Simulation summary

formula; space group; system; functional; remark; result; experiment
AgAl2PS6; Fdd2; -; HSE; -; calculated Eg 3.52 eV; -
Ga6AlTcSi8O28; P1; -; HSE; -; calculated Eg 3.29 eV; -
Cd10P2O4S9F4; I-4; -; r2SCAN+rVV10; -; magnetic moment per atom 0.00 μ_B/atom; -
SmNiGa4; Cmcm; -; r²SCAN; -; "ρ_calc 7.85 g/cm^3; energy above the convex hull of competing phases 18 meV per atom; electronic DOS g(EF) 0.31 per eV per atom"; -
HoCu4Ag; F-43m; -; r²SCAN; 4f moments left out; magnetic moment per atom 0.00 μ_B/atom; saturation moment per atom 1.39 μB (AuBe5 type, polycrystal, 4.2 K, extrapolated to infinite field, Faraday magnetization)
AgInSi2O6; C2/c; nitrogen dopant on an oxygen site (NO); r2SCAN, against HSE06's band edges; -; "defect acceptor level above the valence band edge 1.97 eV; energy depth of the deepest N-related level 1.77 eV"; -
Gd(C2H3O2)2(HCO2)·2H2O; P21/m; -; PBEsol, at the ground state's structure; -; Ce(III) 5d level depth below EC (est.) 0.58 eV; -
CrNbMo2O10; P4/n; -; r2SCAN+U; -; "modulus of rigidity (G) 59 GPa; elastic modulus 130 GPa"; -
Mg3Zn5Hf4O16(100) surface; P2; -; r²SCAN; -; surface energy γ 2.33 J m⁻²; -
SrCaGaPN4; I-4; -; HSE; -; mean atomic volume 12.9 Å3/atom; -
TaVC; P3m1; -; r²SCAN; -; mean atomic volume 12.4 Å3/atom; -
Be; P63/mmc; -; r2SCAN+rVV10; -; magnetic moment per atom 0.00 μ_B/atom; -
MnFe4Al; Pmma; -; r²SCAN; -; "modulus of rigidity (G) 65 GPa; elastic modulus 167 GPa"; -
CeNbO4; I41/amd; -; r²SCAN; -; K0 118 GPa; -
Nb8Mo2Co2Pt3; Pm; -; r²SCAN; -; "ρ_calc 11.25 g/cm^3; energy above the convex hull of competing phases 75 meV per atom; atomization energy per atom 6.24 eV/atom; electronic DOS g(EF) 0.79 per eV per atom"; -
Gd2Si2O7; P21/c; -; r²SCAN; the magnetic order is undecided; magnetic moment per atom 0.00 μ_B/atom; -
SrSi7N10; Pc; -; r²SCAN; -; K0 165 GPa; -
KLi2AgP2O7(001) surface; P21; -; r2SCAN+rVV10; about 0.5 eV less on a face of like energy; "electron affinity at the semilocal level 1.43 eV; VBM depth below vacuum (semi-local functional) 5.08 eV"; -
ScTiC; Pmmn; -; r²SCAN; -; formation energy -0.67 eV/atom; -
Ti4Fe3Co(10-11) surface; R-3m; -; r²SCAN; -; E_vac − EF 3.72 eV; -
perovskite ScVO3(120) surface; -; -; r²SCAN; -; surface energy γ 1.62 J m⁻²; -
LaTi6N9; P-31m; -; r²SCAN; -; formation energy -1.69 eV/atom; -
Fe2MnGa; P21/m; -; r²SCAN; -; "ρ_calc 7.73 g/cm^3; energy above the convex hull of competing phases 20 meV per atom; atomization energy per atom 3.97 eV/atom; electronic DOS g(EF) 0.42 per eV per atom"; -
Ir8Pd3Hg3CdGa3Al6; Pmm2; -; GGA-PBEsol; -; magnetic moment per atom 0.00 μ_B/atom; -
InMo3S3; P63/m; -; r2SCAN+rVV10; -; "modulus of rigidity (G) 25 GPa; elastic modulus 63 GPa"; -
ScHf6TiN10; Cm; -; r²SCAN; -; K0 234 GPa; -
NaSn2I5; Cmcm; neutral missing tin atom (VSn); r²SCAN; -; net magnetic moment of the vacancy supercell relative to the pristine supercell 0.00 Bohr magnetons; -
Ca4TeO7; P21; -; HSE; -; "calculated min. direct gap 5.03 eV; ρ_calc 4.07 g/cm^3; energy above the convex hull of competing phases 48 meV per atom"; -
AgAu6Sc7O14; R-3; -; r2SCAN with spin-orbit coupling; -; "r2SCAN spin splitting at the valence band maximum 0.000 meV; linear spin-splitting coefficient at the valence band maximum (r2SCAN) 0.00 eV Å; Rashba-like share of the spin pattern at the top of the valence band (r2SCAN meta-GGA) 0.00 %; r2SCAN spin splitting at the conduction band minimum 0.000 meV; linear spin-splitting coefficient at the conduction band minimum (r2SCAN) 0.00 eV Å"; -
Co2NiSn3; Cmmm; -; r²SCAN; -; "maximum atomic magnetic moment μ_max 1.04 Bohr magnetons; saturation magnetisation μ_0M_s 0.00 T; spin polarization ratio at the Fermi energy (absolute value) 0.00 %; ferromagnetic stabilization energy relative to the lowest competing magnetic order -36 meV per magnetic atom"; -
Zr3Be2Si2Bi2; P-3m1; (0001) surface; r²SCAN; -; E_vac − EF 4.62 eV; -
Cs2KNa4SbTe2; I4/mmm; -; HSE06+D3; -; "calculated min. direct gap 2.00 eV; ρ_calc 3.91 g/cm^3"; -